Simulation summary

formula  symmetry  theory  volume [Å³/atom]
NaOsBr$_5$  C2/c  r2SCAN+rVV10  27.5
Y2FePt9  P4/mmm  DFT-r2SCAN  16.4
Na$_2$LiLaBr$_6$  R3  r2SCAN+rVV10  29.9
A15 Nb$_3$Bi  -  DFT-r2SCAN  19.2
orthorhombic MnAl$_6$  -  DFT-r2SCAN  15.2
Hf$_2$RuGe$_2$  P4/mbm  DFT-r2SCAN  17.0
ScZr2Ni3  P4/mmm  DFT-r2SCAN  16.1
Li2MoOF5  Cm  r2SCAN+U  10.6
TaCoO4  C2/m, no. 12  r2SCAN+U  11.7
LiSc3S4  Cmmm  DFT-r2SCAN  17.6
Ba$_4$Bi$_3$MgO$_{12}$  Im$\bar{3}$m  DFT-r2SCAN  15.4
Sc$_2$Ni$_3$Si$_4$  Cmce  DFT-r2SCAN  13.4
YPtGe  Imm2  DFT-r2SCAN  19.4
CrMnFe  P3m1  DFT-r2SCAN  12.4
BaPdAuSn$_2$  P4/nmm  DFT-r2SCAN  25.3
K$_2$LiNbO$_4$  P2$_1$/c  DFT-r2SCAN  16.3